| Compound | Symmetry | Functional | Calculated energy band gap [eV] |
|---|---|---|---|
| Bi2Sb3 | Cm | HSE06 | 0.00 |
| RbNpAu2Sb2 | P-3m1 | HSE06 | 0.00 |
| Pd2P2O7 | C2/c | HSE06 | 2.87 |
| LiLaSb2 | P4/nmm | r2SCAN+rVV10 | 0.00 |
| C15H10O2 | P-1 | HSE06 | 2.74 |
| La3Se5 | P63/mcm | HSE06 | 0.00 |
| C18H21N | P-1 | HSE06 | 5.30 |
| Fr3RbS2 | P-4m2 | r2SCAN+rVV10 | 1.64 |
| Sr9Pb3N2 | P-3m1 | r²SCAN | 0.00 |
| SrNi2TeO6 | R3 | HSE06 | 3.64 |
| MgTiCo4 | F-43m | r²SCAN | 0.00 |
| Cs3TlBr4 | P2/c | HSE06 | 4.75 |